First-principles data

At the r²SCAN on HSE06 geometries level, a N interstitial (N(i)) in β-Si3N4 [P6_3/m] (charge -2, spin 1/2, about C1 symmetry, nucleus: N with 3 Si at 1.69 to 1.74 Å, 4.23 Å from the atom with the most spin) (remark: this charge is never the stable one) shows a ¹⁴N NQCC of -2.24 MHz and a site spin magnetisation (Voronoi-cell integration) of 0.020 electrons.
At the r²SCAN on HSE06 geometries level, the Ni interstitial (Ni(i)) in GaN (charge +1, spin 1/2, about Cs symmetry, nucleus: N with 1 Ni at 1.92 Å and 4 Ga at 1.93 to 2.10 Å, 1.92 Å from the atom with the most spin) shows a ¹⁴N NQCC of -0.62 MHz and a site spin magnetisation (Voronoi-cell integration) of 0.082 electrons.
According to r²SCAN on HSE06 geometries, the H–vacancy complex (H(i)–V(Al)) in AlN (charge -1, spin 1/2, about Cs symmetry, nucleus: N with 3 Al at 1.87 Å, with the most spin) has a ¹⁴N NQCC of 4.69 MHz and a site spin magnetisation (Voronoi-cell integration) of 0.699 electrons.
According to r²SCAN on HSE06 geometries, the H–B complex (H(i)–B(Si)) in sinoite (Si2N2O) (charge -1, spin 1/2, about C1 symmetry, nucleus: N with 3 Si at 1.71 to 1.74 Å, 2.59 Å from the atom with the most spin) (remark: this charge is never the stable one) has a ¹⁴N NQCC of -2.15 MHz and a site spin magnetisation (Voronoi-cell integration) of 0.031 electrons.
At the r²SCAN on HSE06 geometries level, the B vacancy (VB) in BN [F-43m] (charge -2, spin 1/2, about C3v symmetry, nucleus: N with 3 B at 1.47 to 1.48 Å, 2.77 Å from the atom with the most spin, mean of 3 alike) shows a ¹⁴N NQCC of -2.94 MHz and a site spin magnetisation (Voronoi-cell integration) of 0.060 electrons.